Simulation summary

ordered Hf0.5Zr0.5O2 in Pc, complex of fluorine substituting for oxygen and carbon substituting for oxygen (FO–CO), polar orthorhombic, alternating Hf and Zr (001) layers, 0 charge state, spin 1/2, occupying the O site coordinated by 1 Hf and 2 Zr (average distance 2.11 Å) and the O site coordinated by 2 Hf and 2 Zr (average distance 2.19 Å), near-C1 point symmetry | DD-PBE0 on HSE06 geometries (remark: this charge is never the stable one) | sum of C atomic spin populations: 0.67 electrons | sum of F atomic spin populations: 0.00 electrons | sum of Hf atomic spin populations: 0.05 electrons | sum of O atomic spin populations: 0.20 electrons | sum of Zr atomic spin populations: 0.08 electrons
C in Fd-3m, Zr on C's site, charge -1, spin 1/2, about D2d symmetry | HSE06 | sum of C atomic spin populations: 0.51 electrons | sum of Zr atomic spin populations: 0.49 electrons